Q: What does HSE06 on r2SCAN geometries give for an O atom (bonded to 2 In and 2 Zn; 3.29 Å from the defect) at an O vacancy holding one H (charge +1; as H on metal; the missing O was bonded to 2 In and 2 Zn; nearest metals Zn at 1.8 Å, In at 2.0 Å, In at 2.5 Å, Zn at 2.7 Å and In at 3.5 Å) in amorphous mixed oxide of indium, gallium and zinc in the atomic proportions 2:1:3 (remark: such values missed their lab check; a learned potential made the glass; the sign means little, as η is near 1)?
A: The ¹⁷O quadrupolar coupling constant C_Q is -1.95 MHz.